Task: estimate the harmonic phonons in HSE06 (as a correction to r2SCAN's) result for Li5NpO6 (space group P3112) (element: Np).
Answer: lowest HSE06 optical phonon frequency at Γ (negative if imaginary) 55 cm⁻¹, highest zone-centre mode wavenumber from HSE06 neglecting LO/TO splitting 774 cm⁻¹, HSE06 frequency of the lowest cell-doubling zone-boundary mode (imaginary modes shown as negative) 30 cm⁻¹, HSE06 imaginary soft-mode frequency (most negative value, 0 if none) 0 cm⁻¹, HSE06 maximum phonon frequency ω_max 781 cm⁻¹ and HSE06 mean phonon frequency ⟨ω⟩ 347 cm⁻¹